Simulation summary

HISS run on c-In2O3, v_O-Hf_In complex, on the In site with 6 O neighbours at a mean 2.19 Å, net spin 1 μB at charge +2 and 0 μB at charge +1 (remark: the pair isn't bound at some charges; the host also self-traps holes; such values missed their lab check) finished: emission width at 0 K (hole capture at charge +1) = 0.44 eV
HSE06 run on monoclinic ZrO2 in P21/c, Ge on Zr's site next to N on O's site, in its lowest form at each charge (remark: its two charges lie on unlike sites or axes; not checked against measurements) finished: transition level above the valence band top at a hydrostatic volume change of -1.5% (+1/-1) = 2.232 eV, transition level above the valence band top at a hydrostatic volume change of +1.5% (+1/-1) = 2.214 eV, transition level above the valence band top at -1% strain under uniaxial stress along [100] (+1/-1) = 2.267 eV, transition level above the valence band top at +1% strain under uniaxial stress along [100] (+1/-1) = 2.169 eV
r2SCAN on r2SCAN+rVV10 geometries run on bare W(110) slab, surface W atom (bonded to 10 W, and to Cl of the adsorbate; level with the adsorbate-free surface's top heavy atom; one of 4 alike) beside the adsorbed product of the step BCl3 → BCl2* + Cl*, coverage 0.88 per nm² (remark: the product may have lower forms) finished: Bader charge of W (ground state) = 0.11 e, Bader charge of W (with the core hole, counting its charge) = -0.45 e, range of the initial-state W 4f7/2 shifts over the like atoms (highest less lowest) = 0.10 eV
r2SCAN+rVV10 run on B2H6/aminated m-HfO2(001) (3.8 μ-NH2 and 3.8 μ-OH per nm²), coverage 0.95 per nm², intact (remark: the surface is metastable, as it has a lower form) finished: shortest bond from adsorbate H to surface Hf = 2.66 Å, largest change in B-H bond length on adsorption = 0.007 Å
r2SCAN+rVV10 run on Co_6 supported on α-cristobalite SiO2(101) at a surface NH2 coverage of 4.9 nm⁻², lowest form found, unreacted with the surface (remark: this method missed its lab check; may include a change of the surface itself; rests on an intact structure that is metastable against reacting with the surface; the surface is metastable, as it has a lower form) finished: energy to split into adsorbed clusters of 4 and 2 atoms = 3.08 eV
PBEsol run on vacancy-compensated Ga-doped Hf0.75Zr0.25O2 (monoclinic, P21/c) with 12.5% Ga on cation sites and 3.12% vacancies on O sites, stress-free, one quasi-random Hf21Zr7Ga4O62 cell (remark: not checked against measurements) finished: energy relative to the polar Pca21 phase = -31.8 meV per formula unit
r2SCAN+rVV10 run on bare Ir(111), C atom (bonded to 3 H and Si; one of 2 alike) of intact adsorbed SiMe2Cl2, coverage 0.98 per nm² (remark: at best metastable, as a reacted form is lower) finished: shortest bond length C-H = 1.09 Å, longest bond length C-H = 1.10 Å, bond length C-Si = 1.84 Å, height above the adsorbate-free surface's top heavy atom = 3.6 Å
HSE06 on r2SCAN geometries run on added Ta atom in a-Si3N4, charge 0, mean over cells' lowest sites (remark: not checked against measurements; a learned potential made the glass; the guest binds to a flaw of the glass in some cells; charge or spin leaves the guest in some cells) finished: solution energy (against a free Ta atom) = -6.05 eV